Cd₃ZnSn₂O₈ (Pm, No. 6) by GGA-PBE (remark: doubtful: it includes the strain energy of another functional's geometry) → enthalpy of formation -1.2 eV/atom
Sn₄HfGe₃ (P3m1, No. 156) by GGA-PBE → enthalpy of formation 0.2 eV/atom